Calculated properties

| compound | case | functional | remark | step formation energy per period at chemical potentials midway between the elemental limits [meV] | step formation energy β per unit length (chemical potentials halfway between the elemental limits) [meV/Å] | formation energy per step period at the chemical potential of elemental nickel [meV] | formation energy per step period at the chemical potential of elemental silicon [meV] |
|---|---|---|---|---|---|---|---|
| NiSi₂ | open [112̄] step on the (111) surface, CaF2-type, no reconstruction, vicinal (375) with 9.5 Å wide terraces ending in a complete Si-Ni-Si trilayer, step one trilayer high, lowest-energy edge (PBEsol, mid-range μ), minimum edge CN = 5 on Si, +1 Si per period vs. bulk plus terraces | PBEsol | the same calculation in r2SCAN+rVV10 missed its lab check | 1184 | 179.4 | 1523 | 846 |